| formula | symmetry | method | average QTAIM atomic volume of Th [Å³] | average QTAIM atomic volume of B [Å³] |
|---|---|---|---|---|
| ThB$_6$ | Pm$\bar{3}$m | r²SCAN | 20.3 | 8.2 |